Computed values

crystal  symmetry  system  functional  remark  result
tetragonal uranium tin sulfide USnS  P4/nmm  -  PBEsol+SOC  -  DOS within ~0.2 eV of EF 1.707 states/eV per atom; highest spin moment of any atom 1.634 Bohr magnetons; maximum magnitude of the site-projected orbital moment 2.213 Bohr magnetons
trigonal intermetallic FeAu2In2  P-3m1  -  r²SCAN  -  DOS within ~0.2 eV of EF 0.370 states/eV per atom; spin polarization near the Fermi level -37.03 %; highest spin moment of any atom 3.169 Bohr magnetons
MnFe2Al  F-43m  -  SCAN  not the ground state  DOS within ~0.2 eV of EF 0.359 states/eV per atom; Fermi velocity averaged over the Fermi surface 5.198 10⁵ m/s; spin polarization near the Fermi level 14.36 %; highest spin moment of any atom 3.310 Bohr magnetons
monoclinic intermetallic AgCu2Ga5  Cm  cell parameters taken from AgCu2Al5  SOGGA  -  DOS within ~0.2 eV of EF 0.308 states/eV per atom
trigonal TaHf2S2Se4  P3m1  -  r²SCAN+rVV10  -  DOS within ~0.2 eV of EF 0.290 states/eV per atom
tetragonal intermetallic Sc3Ni2Ag  P4/mmm  -  mBEEF  -  DOS within ~0.2 eV of EF 0.684 states/eV per atom
hexagonal yttrium nickel germanide Y6NiGe2  P-62m  +2% biaxial (10-10) strain at constant perpendicular cell length  HISS  -  DOS within ~0.2 eV of EF 0.972 states/eV per atom
hexagonal intermetallic ZrCo5  P6/mmm  -  HSE06  -  DOS within ~0.2 eV of EF 0.447 states/eV per atom; spin polarization near the Fermi level -14.95 %; highest spin moment of any atom 1.997 Bohr magnetons
orthorhombic intermetallic Mn3Ir4Ga  Pmmm  (001) plane strained biaxially by -1.6%  HSE06  -  DOS within ~0.2 eV of EF 0.410 states/eV per atom; spin polarization near the Fermi level 38.48 %; highest spin moment of any atom 3.898 Bohr magnetons
Sn5Si3  P-4m2  +1.12% shear strain between [110] and [001]  LDA  -  DOS within ~0.2 eV of EF 0.111 states/eV per atom
tetragonal intermetallic Sr2InBi5  I4/mmm  input structure in space group I4/mmm  rVV10  -  DOS within ~0.2 eV of EF 0.588 states/eV per atom
tetragonal In4GeS3  I4/mmm  at 2 GPa  MGGAC  -  DOS within ~0.2 eV of EF 0.255 states/eV per atom
Nb2Ge  I4/mmm  -  LDA  -  DOS within ~0.2 eV of EF 0.547 states/eV per atom; Fermi velocity averaged over the Fermi surface 4.633 10⁵ m/s
Mo  Im-3m  -1.2% uniaxial strain along [001]  r²SCAN+rVV10  -  DOS within ~0.2 eV of EF 0.567 states/eV per atom; Fermi velocity averaged over the Fermi surface 8.461 10⁵ m/s; E_strain 3.247 meV/atom; tension-positive uniaxial stress -5.482 GPa
orthorhombic tungsten titanium silicide WTiSi2  Pmn21  -3.6% biaxial (010) strain at constant perpendicular cell length  LDA  -  DOS within ~0.2 eV of EF 0.566 states/eV per atom; E_strain 59.48 meV/atom; avg. in-plane stress (+ = tension) -20.48 GPa
trigonal hafnium tantalum vanadium carbide Hf5TaVC3  P3m1  -  r²SCAN  -  DOS within ~0.2 eV of EF 0.390 states/eV per atom; spin polarization near the Fermi level 16.63 %; highest spin moment of any atom 2.080 Bohr magnetons
tetragonal intermetallic Hf2VW3  P4/mmm  -  mBEEF  -  DOS within ~0.2 eV of EF 1.316 states/eV per atom
cubic intermetallic Pu4BiPb3  Pm-3m  -  GGA-PBEsol  not the ground state  DOS within ~0.2 eV of EF 5.175 states/eV per atom; spin polarization near the Fermi level 78.04 %; single-crystal elastic constant C11 141.2 GPa; single-crystal elastic constant C12 6.85 GPa; single-crystal elastic constant C44 -4.53 GPa; highest spin moment of any atom 5.030 Bohr magnetons
orthorhombic intermetallic TiTaCo5Pt  Pmm2  -  optB86b-vdW  -  DOS within ~0.2 eV of EF 0.929 states/eV per atom
monoclinic GaB3NP3  Pm  -  GFN1-xTB (tight binding)  -  DOS within ~0.2 eV of EF 0.073 states/eV per atom
trigonal tantalum titanium bismuth phosphide TaTi3Bi2P2  P3m1  -  HSE06  -  DOS within ~0.2 eV of EF 0.331 states/eV per atom
orthorhombic intermetallic W2Ru5Pt  Amm2  -  HSE06  -  DOS within ~0.2 eV of EF 0.363 states/eV per atom
orthorhombic intermetallic CoPtGa8  Cmmm  cell parameters taken from CoPtSn8  GGA-PBEsol  -  DOS within ~0.2 eV of EF 0.634 states/eV per atom
tetragonal titanium cobalt nitride Ti2CoN2  I4/mmm  -  GGA-PBEsol  -  DOS within ~0.2 eV of EF 0.354 states/eV per atom; spin polarization near the Fermi level 40.38 %
tetragonal lanthanum bismuth arsenide La2BiAs  P4/mmm  at 2 GPa  HSEsol  -  DOS within ~0.2 eV of EF 0.061 states/eV per atom
Mg3LiCu2  P4/mmm  on the lattice of Mg3LiAg2  LDA  -  DOS within ~0.2 eV of EF 0.365 states/eV per atom
hexagonal intermetallic HfNiGa  P-62m  under uniaxial strain of +3% in the [0001] direction, other dimensions fixed  GGA-PBEsol  -  DOS within ~0.2 eV of EF 0.415 states/eV per atom
rhombohedral copper lead hydride CuPbH6  R-3m  -  GGA-PBEsol  -  DOS within ~0.2 eV of EF 0.139 states/eV per atom
monoclinic Ti4Si3Ge  P2/m  uniaxial strain ε = +1.5% along [100]  LDA  -  DOS within ~0.2 eV of EF 0.565 states/eV per atom
monoclinic Al3Te2Se2  C2/m  +1.5% biaxial (100) strain at constant perpendicular cell length  r²SCAN  -  DOS within ~0.2 eV of EF 0.222 states/eV per atom; E_strain 3.982 meV/atom; avg. in-plane stress (+ = tension) 1.713 GPa
orthorhombic barium strontium ruthenium oxide BaSrRu2O6  Imm2  uniaxial strain ε = -0.75% along [001]  GGA-PBEsol  -  DOS within ~0.2 eV of EF 0.513 states/eV per atom; spin polarization near the Fermi level -6.63 %; highest spin moment of any atom 1.133 Bohr magnetons; E_strain 0.503 meV/atom; tension-positive uniaxial stress -1.639 GPa
orthorhombic intermetallic Sc2CoRh3Sn2  Fmmm  -  HSE12s  -  DOS within ~0.2 eV of EF 0.375 states/eV per atom